- Ta4Pt2C [Fd-3m]: r2SCAN absorption of a small sphere in water (400 to 700 nm) 13 μm²/μm³, absorption of a small sphere in water (700 to 1350 nm) 4.9 μm²/μm³
- La3Ni2Al3 [Cmcm, no. 63]: r2SCAN absorption of a small sphere in water (400 to 700 nm) 18 μm²/μm³, absorption of a small sphere in water (700 to 1350 nm) 5.1 μm²/μm³
- Ca4PdCu [C2/c, no. 15]: r2SCAN absorption of a small sphere in water (400 to 700 nm) 52 μm²/μm³, absorption of a small sphere in water (700 to 1350 nm) 5.3 μm²/μm³
- HfNiP [P6_3/mmc, no. 194]: r2SCAN absorption of a small sphere in water (400 to 700 nm) 13 μm²/μm³, absorption of a small sphere in water (700 to 1350 nm) 7.7 μm²/μm³
- ScNi4Si2 [P4_2/mnm, no. 136]: r2SCAN absorption of a small sphere in water (400 to 700 nm) 20 μm²/μm³, absorption of a small sphere in water (700 to 1350 nm) 4.7 μm²/μm³
- SrRu2Sn2B [P4/mmm, no. 123]: r2SCAN absorption of a small sphere in water (400 to 700 nm) 12 μm²/μm³, absorption of a small sphere in water (700 to 1350 nm) 6.0 μm²/μm³
- Cu8Zn [I4/mmm, no. 139]: r2SCAN absorption of a small sphere in water (400 to 700 nm) 29 μm²/μm³, absorption of a small sphere in water (700 to 1350 nm) 0.69 μm²/μm³
- BaY2Ga6 [P6/mmm, no. 191]: r2SCAN absorption of a small sphere in water (400 to 700 nm) 14 μm²/μm³, absorption of a small sphere in water (700 to 1350 nm) 5.3 μm²/μm³
- YZr5 [P-62m, no. 189]: r2SCAN absorption of a small sphere in water (400 to 700 nm) 12 μm²/μm³, absorption of a small sphere in water (700 to 1350 nm) 4.0 μm²/μm³
- Sc2CoNiGa4 [Amm2, no. 38]: r2SCAN absorption of a small sphere in water (400 to 700 nm) 16 μm²/μm³, absorption of a small sphere in water (700 to 1350 nm) 5.6 μm²/μm³
- ScCu2Si3 [C2/m]: r2SCAN absorption of a small sphere in water (400 to 700 nm) 11 μm²/μm³, absorption of a small sphere in water (700 to 1350 nm) 4.4 μm²/μm³
- Sc2ZrGa3 [Cmmm, no. 65]: r2SCAN absorption of a small sphere in water (400 to 700 nm) 14 μm²/μm³, absorption of a small sphere in water (700 to 1350 nm) 4.2 μm²/μm³
- PtAg2Zn3 [Cmmm]: r2SCAN absorption of a small sphere in water (400 to 700 nm) 33 μm²/μm³, absorption of a small sphere in water (700 to 1350 nm) 1.3 μm²/μm³
- NdNiGe3 [Cmmm, no. 65]: r2SCAN absorption of a small sphere in water (400 to 700 nm) 14 μm²/μm³, absorption of a small sphere in water (700 to 1350 nm) 4.4 μm²/μm³
- CuAl [P2_13, no. 198]: r2SCAN absorption of a small sphere in water (400 to 700 nm) 7.1 μm²/μm³, absorption of a small sphere in water (700 to 1350 nm) 2.0 μm²/μm³
- HfTiMoAl [P4mm, no. 99]: r2SCAN absorption of a small sphere in water (400 to 700 nm) 9.4 μm²/μm³, absorption of a small sphere in water (700 to 1350 nm) 4.5 μm²/μm³